First-principles data

We ran r2SCAN on YFeNi (Imma) and found that its unscreened plasma energy of the conduction electrons is 3.59 eV, its lowest of the three principal unscreened plasma energies is 3.46 eV, its first (lowest) plasmon energy is 13.75 eV, its LSPR quality factor −ε′/ε″ (λ = 633 nm) is 0.20, its solar-weighted absorptance of an optically thick sample is 40 % and its visible light transmittance of a 10 nm film is 23 %.